| compound | system | functional | remark | result |
|---|---|---|---|---|
| MoHF4/Mo(110) adsorption system | - | optB88-vdW//rev-vdW-DF2 | the same calculation in rev-vdW-DF2 missed its lab check; some starts fell apart, so it may be short-lived | E_f [reference phases: Mo(s), HF(g), H2(g)] -4.50 eV |
| chlorine incorporated in place of oxygen in a low-density amorphous InGaZnO4 network (mass density 5.24 g/cm³) | at an O site with original Ga–O bonds of 1.86 and 1.90 Å and Zn–O bonds of 2.03 and 2.27 Å, EF at the CBM, referenced to ½Cl2 and ½O2 | HSE06 (relaxed in HSE06) | a learned potential made the glass; not checked against measurements; one site in one model | E_f (q = +1) 2.16 eV |
| CH3C(O)2CHC(CH2)O adsorbed on Ru(10-15) | - | RPBE//rev-vdW-DF2 | the same calculation in rev-vdW-DF2 missed its lab check | ΔEf (vs. CH4(g), H2O(g), H2(g)) 6.29 eV |
| CH3C(O)NCH adsorbed on Rh(111) | - | r²SCAN+rVV10//rev-vdW-DF2 | the same calculation in rev-vdW-DF2 missed its lab check; some starts fell apart, so it may be short-lived; the slab's lower magnetic state isn't used | ΔE_form (ref. CH4(g), NH3(g), H2O(g), H2(g)) 3.36 eV |